Computed values

| Crystal | Symmetry | Case | Functional | Remark | Result | observed |
|---|---|---|---|---|---|---|
| silver (Ag) | - | (111) surface, film thickness 9.6 Å | revPBE | - | WF 4.24 eV | work function = 4.53 eV (single crystal, (111) face, recommended from several methods) |
| MgFeF4 | Cmmm | (010) surface, 13.7 Å film | PBEsol | - | largest local magnetic moment (spin contribution) 3.613 μB | - |
| intermetallic Li2MgPb | #194 | - | PBE | - | theoretical bandgap 0.00 eV | - |
| ordered In0.5Ga0.5Sb | #156 | neutral Ga interstitial, supercell size: 36 atoms | LDA | - | theoretical E_LUMO − E_HOMO 0.000 eV | - |
| titanium dioxide (TiO2) | #62 | (001) surface, film thickness 18.0 Å | Buckingham (force field) | - | specific surface energy 0.74 J m⁻² | TiO2 (rutile, P42/mnm): mean surface energy = 2.2 J/m² (calorimetry) |
| Sr2HfO4 | Pbam | (010) surface, 15.5 Å film | PBE | - | E_vac − E_VBM 4.31 eV | - |
| tetragonal silicon disulfide | - | (110) surface, film thickness 12.0 Å | PBE | - | electron affinity 4.30 eV | - |
| boron nitride (BN) | #216 | (110) surface, film thickness 3.8 Å | revTPSS | - | E_vac − E_VBM 6.30 eV | - |
| Co2CuAuIn3Al3 | #6 | - | revPBE | - | formation energy from the elements -0.09 eV/atom | - |
| ordered WS0.5Se1.5 | #31 | - | r2SCAN+D3(BJ) | - | a 3.266 Å; b 12.96 Å; length of lattice vector c 5.650 Å | - |
| MoSn2S6 | C2/m | sheet, 2 layers | rev-vdW-DF2 | - | energy of cleavage 0.21 J m⁻² | - |
| iron nickel boride FeNiB2 | #38 | neutral Fe vacancy, supercell size: 24 atoms | r²SCAN | - | electronic density of states near the Fermi level (within about 0.4 eV) 0.312 states/eV per atom; spin polarization near the Fermi level 3.63 %; total magnetization of the cell 6.752 μB; largest local magnetic moment (spin contribution) 1.514 μB | - |
| Mg3Zn2O5 | I4/mmm | (110) surface, 8.6 Å film | r²SCAN | - | electron affinity 2.59 eV | - |
| L10 PdAu | P4/mmm | (110) surface, 6.0 Å film | PBE | - | theoretical bandgap 0.00 eV | - |
| ordered InSe0.5S0.5 | #164 | two-dimensional crystal, 1-layer | LDA | - | theoretical bandgap 1.60 eV | - |
| ordered W0.25Mo0.75 | #166 | neutral Mo vacancy, supercell size: 32 atoms | PBEsol | - | average outward breathing displacement of the defect's nearest neighbours -0.015 Å; largest displacement of a host atom 0.030 Å | - |
| ordered Hg0.5Zn0.5Se0.5Te0.5 | #156 | Sb dopant on a Te site, 1 in every 9 substituted | LDA | doubtful | total magnetization of the cell 0.001 μB; largest local magnetic moment (spin contribution) 0.000 μB | - |
| marcasite-type RuSb2 | Pnnm | neutral Ru-on-Sb antisite, 24-atom cell, Sb-rich | r²SCAN | - | E_form 4.36 eV | - |
| ordered Cd0.5Hg0.5ZrS3 | #155 | - | PBE | doubtful: the cell and its end members may not have kept one structure | mixing energy relative to HgZrS3 and CdZrS3 in the R-3c structure 0.205 meV/atom | - |
| C15 ZrW2 | - | neutral Zr vacancy, supercell size: 24 atoms | PBEsol | - | electronic density of states near the Fermi level (within about 0.4 eV) 0.749 states/eV per atom | - |
| ordered GaTe0.5Se0.5 | #164 | two-dimensional crystal, 3-layer | PBE+D3(BJ) | doubtful | E_vac − E_VBM 4.83 eV | - |
| ordered ZrSe1.5S1.5 | #6 | two-dimensional crystal, 1-layer | PBE+D3(BJ) | - | direction-averaged hole mass mh (harmonic mean) 0.241 mₑ | - |
| hafnium niobium carbide HfNbC2 | #166 | Mo dopant on a Nb site, 1 in every 7 substituted | AM05 | - | electronic density of states near the Fermi level (within about 0.4 eV) 0.320 states/eV per atom | - |
| intermetallic NbMo | #65 | (100) surface, film thickness 8.1 Å | PBE | - | specific surface energy 2.96 J m⁻² | - |